Simulation summary

We ran r2SCAN meta-GGA on a Ga vacancy with added 3 H near the interface of pseudomorphic Al0.25Ga0.75N on GaN(0001) (4.2 Å into the Al0.25Ga0.75N from interface 1, the Ga face, (0001), of GaN against Al0.25Ga0.75N) (remark: one site in one model; the defect moves or rebonds away from this site; not checked against measurements) and found that its binding energy (positive if bound) relative to 3 separate atoms of interstitial H 5.0 Å into the Al0.25Ga0.75N (Fermi level at the VBM of GaN) is 6.46 eV.